First-principles data

compound  case  method  remark  result
Ti_5 on the (101) face of α-cristobalite SiO2, single silanol number 4.9 OH/nm²  lowest form found, unreacted with the surface  PBEsol  the same calculation in r2SCAN+rVV10 missed its lab check; may include a change of the surface itself; rests on an intact structure that is metastable against reacting with the surface; a cluster reacted with the surface in this method; the flat form isn't level  energy per atom to break the cluster up completely into isolated adatoms on the surface 2.41 eV; reaction energy for cluster(N) → cluster(N−1) + isolated adatom, all adsorbed 3.50 eV; ΔE per atom relative to bulk metal 2.07 eV; mean adsorption energy per atom relative to free atoms (positive = exothermic) 3.76 eV; splitting energy into 3-atom + 2-atom adsorbed clusters 2.85 eV
α-Ga2O3  Na(Ga) center, charge -2, no free-carrier scattering, averaged over directions  HSE06 (partly with r2SCAN force constants) + T-matrix and Boltzmann transport  the same calculation in r2SCAN missed its lab check on dopants that give free carriers; the defect's scattering is probably a little low  defect density threshold for 10% suppression of κph at room temperature 1.6e+20 per cm³
amorphous multicomponent oxide with In, Ga and Zn cations in a mole ratio of 1:1:2  O atom (bonded to 3 In and 1 Zn at 1.88 to 2.48 Å), defect-free, quenched sample 2  HSE06 on r2SCAN geometries  such values missed their lab check; a learned potential made the glass  C_Q(¹⁷O) 4.08 MHz
amorphous multicomponent oxide with In, Ga and Zn cations in a mole ratio of 1:2:1  Ga atom (bonded to 4 O at 1.84 to 1.85 Å), defect-free, quenched sample 1  HSE06 on r2SCAN geometries  such values missed their lab check; a learned potential made the glass  ⁷¹Ga quadrupolar coupling constant C_Q 11.2 MHz
an isolated pair of neutral H and Cd atoms  lowest electronic state found, the interaction energy over the bare nuclei's repulsion  scalar-relativistic r2SCAN  not checked against measurements  ratio of the interatomic potential to the unscreened nuclear Coulomb repulsion at 1.2 Å 0.00380; ratio of the interatomic potential to the unscreened nuclear Coulomb repulsion at 1.3 Å 0.00146; ratio of the interatomic potential to the unscreened nuclear Coulomb repulsion at 1.4 Å -0.000202; ratio of the interatomic potential to the unscreened nuclear Coulomb repulsion at 1.5 Å -0.00133
gaseous Ge(iPr-amd)2  iPr-amd: N,N'-diisopropylacetamidinato  PBE0-D3(BJ)  -  total dipole moment 1.76 D; HOMO eigenvalue -5.42 eV; theoretical HOMO–LUMO gap 5.15 eV; E_ZPE 1285.3 kJ mol⁻¹; standard molar entropy S°_m(298 K) 729 J/(mol K); wavenumber of the strongest IR-active mode in the harmonic approximation 1607 cm^-1
polar Pca2₁ HfO2 containing Sc on 18.8% of cation sites together with compensating O-site vacancies on 4.69% of O sites  stress-free, one quasi-random Hf26Sc6O61 cell, lowest unconstrained path found for polarization reversal in 32 formula units  LDA  not checked against measurements; the polar phase is strongly distorted; a more distorted form of the stress-free polar phase is lower  ΔEsw (switching barrier) 52.5 meV per formula unit
aqueous Al-N scission with HF2⁻ as the etching species (Al(OH)2(H2O)-NHAl(OH)2(H2O) cluster for AlN)  3 further explicit waters, etchant at 1 mol/L, a path on which the metal first binds the new group  r2SCAN-D4/SMD//B3LYP-D4  this method missed its lab check; the metal has fewer neighbors than in many solids, so may react far more easily than its film; the metal may hold too few waters; ωB97M-V's barriers on metals are below measured ones; forms with a further bridge, which can be much lower, were left out  Gibbs energy of activation at 25 °C taken as the largest increase from the reactants or any preceding minimum 42.6 kJ mol⁻¹; log10 k (Eyring, per bond, k in s⁻¹, 25 °C, 1 M etchant) 5.3